- CrLiFr2F6 (P-3m1): r2SCAN+U total magnetic moment per atom 0.30 μB/atom
- Al3NiCa2 (P63/mmc): r²SCAN nearest-neighbour Ni–Al distance 2.64 Å, nearest-neighbour Ca–Al distance 3.13 Å
- AlAg2Mg8 (Imm2): r²SCAN color coordinate L* 93, a* coordinate in CIELAB color space 0.00, b* coordinate in CIELAB colour space -1, chroma (C*ab) 1
- Rh2Ni5Cr5 (C2/m): r²SCAN density of states at the Fermi energy 1.13 per eV per atom
- Ca2Y2Pt3 (R-3m): r²SCAN compression modulus 72 GPa
- Ru3VTa2 (Pmma): r²SCAN average Bader charge of Ta 1.16 e, average Bader charge of V 1.15 e, average Bader charge of Ru -1.15 e
- Sr3PbC4O12 (R32): r²SCAN electron density-of-states effective mass 16 m0, effective DOS Nc (T = 300 K) 1.6e+21 per cm³, energy separation between the two lowest conduction bands 0.04 eV, effective mass (holes) 4.4 m0, hole density-of-states effective mass 3.9 m0, valence-band effective DOS at room temperature 1.9e+20 per cm³
- Pd3CaB (P21/m): r²SCAN unscreened Drude plasma frequency ħω_p 3.85 eV, lowest bare plasma energy over all polarisations 2.97 eV, opaque-surface solar absorptance α_sol 45 %, fraction of daylight transmitted by a 10-nm-thick film 26 %, hyperbolic spectral bandwidth Δ(ħω) 0.00 eV, ⟨ε2^inter⟩ (800–2500 nm) 27
- CaFe2P2O8 (C2/c): r2SCAN+U electron density-of-states effective mass 3.2 m0, effective DOS Nc (T = 300 K) 1.4e+20 per cm³, energy separation to the next conduction band of the same spin 0.00 eV, energy separation to the opposite-spin conduction band minimum 0.12 eV, hole density-of-states effective mass 19 m0, valence-band effective DOS at room temperature 2e+21 per cm³
- UYS3 (Pnma): HSE calculated band-gap energy 0.35 eV
- TlCdFeCl5 (C2/c): r2SCAN+U+rVV10 shifted to the HSE06 gap direct-transition absorption onset at α = 1 × 10⁴ cm⁻¹ 3.91 eV, calculated absorption edge offset above Eg 0.26 eV, direct-transition absorption onset at α = 10 × 10⁴ cm⁻¹ 5.34 eV, direct optical absorption coefficient α at λ = 589 nm 0.00 per μm, ideal PCE at 0.5 μm absorber thickness (direct transitions only) 0.2 %
- Y5Bi4Sb (I4/m): HSE calculated electronic band gap Eg with SOC included 0.00 eV